| Compound | Symmetry | System | Method | Calculated band gap [eV] |
|---|---|---|---|---|
| V-Pd compound V2Pd | P4/nmm, no. 129 | (100) surface, 5.9 Å thin film | DFT (LDA) | 0.00 |